Calculated properties

Q: What does r2SCAN give for MoCr2Ge in Ama2, #40 (pressure: 6 GPa)?
A: The cell volume per atom is 12.6 Å³/atom.

Q: What does SCAN give for V6ON5 in I4/mmm, #139?
A: The DOS within ~0.4 eV of EF is 0.698 states/eV per atom.

Task: estimate the r2SCAN result for Ba4FeRe2O12 in C2/m.
Answer: maximum spin magnetic moment on a single atom 3.870 μB

Q: What does r²SCAN+D3(BJ) give for ordered Ga0.875Al0.125S in P3m1, #156?
A: The harmonic mean of the directional hole effective masses is 0.617 m₀.

Q: What does PET-OMat-S (machine-learned potential) give for Co3Ni in P4/mmm, #123?
A: The enthalpy of formation is 0.01 eV per atom.

Q: What does PBEsol give for La2Er2In2O in I4/mmm, #139?
A: The total magnetic moment per atom is 0.74 μB/atom.

Task: estimate the SOGGA result for Zn2In2GaGe in P-1, #2 (P-1 ordered phase, 33% dissimilar pairs) (remark: doubtful: it includes the strain energy of another functional's geometry).
Answer: enthalpy of formation 0.06 eV per atom

Task: estimate the PBEsol result for FeRu4In5 in P4/mmm, #123 (pressure: 5 GPa).
Answer: cell volume per atom 15.6 Å³/atom

Q: What does GW (G0W0 from PBEsol) give for TiGe in Cmmm, #65?
A: The DOS within ~0.2 eV of EF is 0.501 states/eV per atom and the mean magnitude of the group velocity on the Fermi surface is 4.050 10⁵ m/s.

Task: estimate the PET-OMAD-S (machine-learned potential) result for Nb3Si5C8 in P3m1, #156.
Answer: Voigt–Reuss–Hill shear modulus 69.00 GPa, Young's modulus (Voigt–Reuss–Hill average) 185.4 GPa, elastic stiffness c11 345.0 GPa, elastic stiffness c12 102.3 GPa, elastic stiffness c13 125.2 GPa and elastic stiffness c33 389.5 GPa

Q: What does LDA give for SiC (silicon carbide) in P-4m2, #115?
A: The DOS within ~0.2 eV of EF is 0.236 states/eV per atom.

Q: What does PBEsol give for Co4Ru5 in I4/mmm, #139 (+1% [110] uniaxial strain)?
A: The cell volume per atom is 12.0 Å³/atom.

Q: What does rVV10 give for 1T-Sc2CCl2?
A: The cell volume per atom is 18.3 Å³/atom.

Task: estimate the HSE06 result for NaLa2TaO6 in P21/c (+0.8% biaxial strain in the (100) plane).
Answer: calculated minimum direct band gap 5.797 eV

Task: estimate the DSH result for AlOBr (aluminium oxybromide) in Pmmn, #59.
Answer: calculated minimum direct band gap 7.229 eV

Q: What does r2SCAN give for Rb2PbSe2 in Ibam, #72 (at the lattice parameters of Rb2PbTe2)?
A: The conduction-band effective mass is 1.26 m₀.

Task: estimate the PBEsol result for SrYMg4Ir2 in Amm2.
Answer: enthalpy of formation -0.32 eV per atom

Task: estimate the r2SCAN result for Zn2SnTe4 in I-42m, #121.
Answer: cell volume per atom 32.5 Å³/atom

Task: estimate the WC result for RbErS2 in R-3m (at 6 GPa).
Answer: maximum spin magnetic moment on a single atom 2.825 μB

Task: estimate the SevenNet-0 (machine-learned potential) result for BaAg2MnS4 in I222, #23 (+2.25% shear, axes [001] and [100]) (remark: doubtful: it relaxed to a cell whose proportions differ from the given one's by over 8%).
Answer: elastic strain energy 0.356 meV atom⁻¹ and shear stress component 0.219 GPa

Q: What does PBEsol give for TiMn2In in P4/mmm, #123 (remark: doubtful)?
A: The mL (most magnetic element) is 0.014 μB.

Q: What does PBEsol give for RbKBrI in P4/mmm, #123 (+0.8% biaxial strain parallel to (110))?
A: The cell volume per atom is 42.7 Å³/atom.

Q: What does r²SCAN+rVV10 give for LuGeNO2 in Imma, #74?
A: The harmonic mean of the directional hole effective masses is 0.720 m₀.

Task: estimate the rVV10 result for FeN3O3Br in P6_3mc, #186 (pressure: 1 GPa).
Answer: calculated minimum direct band gap 1.111 eV